## F-covered W(110) at a coverage of 28.3 F atoms/nm², starting from the clean surface, 0.85 nm^2 surface supercell
r2SCAN+rVV10 results
remark: a rebuilt layer, which a real surface needn't reach; from a provisional projection
F-W ICOHP (avg.), added F attached to 2 W: -3.17 eV
mean ICOBI per F–W bond, added F with 2 W neighbors: 0.33